Calculated properties

- ZnCuIrSr [R3m], neutral strontium vacancy (V_Sr), 32-atom cell, from the pure elements: r2SCAN+SOC (remark: doubtful: it includes the strain energy of another functional's geometry) defect formation energy 3.22 eV
- Ga₅Al₃P₄As₄ [P-1]: GFN1-xTB (tight binding) (remark: doubtful: it includes the strain energy of another functional's geometry) alloy formation enthalpy from the C2/m parent compounds Al₂PAs and Ga₂PAs -42.49 meV per atom
- BiAu₅S₄ [P-1]: PET-MAD-S 1.6 (machine-learned potential) atomic volume 23.8 Å^3/atom
- Bi₂S₃(0001) [R-3c], 6.2 Å film: HSE12 ionisation energy 5.47 eV
- SrCaRu2O6 [Amm2], H substituting for O (site 2 of 4), 1 in 18: HSE06 N(E) within ~0.4 eV of E_F 0.277 states/eV per atom
- W2S2SeTe [Cm], sheet, 2 layers: N12-SX computed band gap 1.23 eV
- WMnCu₆Se₈ [P-4m2], neutral selenium vacancy (V_Se) (next to 3 Cu and 1 Mn), 32-atom cell, from the pure elements: PBEsol defect formation energy 2.31 eV
- Ru₆WV [P-6m2], neutral tungsten-on-ruthenium antisite (W_Ru) (site 2 of 2), 24-atom cell, from the pure elements: PBEsol defect formation energy 0.17 eV
- AlCoMn₂ [F-43m], cobalt-site niobium (Nb_Co), 1 in 8: r²SCAN (remark: doubtful) ΔE_sub 0.87 eV
- WAg [Cmme], (110) surface, 10.3 Å film: PBEsol WF 4.47 eV
- 2H-NiBaO₃, nickel-site hafnium (Hf_Ni), 1 in 6: DD-r2SCANH computed largest energy gap near the Fermi level 3.590 eV, computed gap between the highest occupied and lowest unoccupied levels 3.590 eV
- AlCo₂MnSc₂ [C2/m]: PET-OMat-S (machine-learned potential) transverse wave speed c_T in a polycrystalline solid 3.089 km/s, θ_D from the mean sound velocity 418.1 K
- C54 Al₂Ru, aluminum-site indium (In_Al), 1 in 32: vdW-DF3-opt2 (remark: doubtful: it includes the strain energy of another functional's geometry) ΔE_sub 1.65 eV
- SnPd₂Y(10-10) [P6₃/mmc], 7.8 Å film: PET-MAD-S 1.6 (machine-learned potential) E_surf 1.59 J/m2
- kotulskite (PdTe) [P63/mmc], P substituting for Pd, 1 in 16: HSE06 ΔE_sub 2.19 eV
- Mo2Cr [P-3m1], (0001) surface, 5.3 Å film: r²SCAN N(E) within ~0.2 eV of E_F 1.058 states/eV per atom
- Ga₂SiSe(110) [I-42d], 4.0 Å film: PBEsol computed band gap 1.34 eV
- ScGe₂TaO₈ [I-4m2], neutral interstitial hydrogen (Hᵢ), 24-atom cell, from the pure elements: PBEsol defect formation energy 1.65 eV
- Pb₂Sc [P2₁/m]: PBEsol atomic volume 25.3 Å^3/atom
- VTi₂HfO₈ [Cm]: PBEsol+DMFT maximum dynamically screened moment of a d shell in the paramagnetic state 0.963 Bohr magnetons, largest instantaneous d-electron local moment 1.560 Bohr magnetons
- WLiNaO₄ [R3]: PBEsol (remark: doubtful: the cell isn't fully relaxed) ε(0) 4.9
- CuLaO₃(110) [Pbcm], 7.6 Å film: HSE06 ionisation energy 5.22 eV
- Cd₃PbSe₂Te₂(010) [Amm2], 10.1 Å film: PET-OMat-S (machine-learned potential) E_surf 0.11 J/m2
- MoPt4Ni3 [C2/m], Cu substituting for Ni (next to 4 Mo and 8 Pt), 1 in 12: HSEsol (remark: doubtful: the cells may be in different spin or electronic states, so their differences needn't come from the stated change) N(E) within ~0.4 eV of E_F 0.369 states/eV per atom, spin polarization near the Fermi level -1.11 %, net spin magnetisation per cell 16.85 Bohr magnetons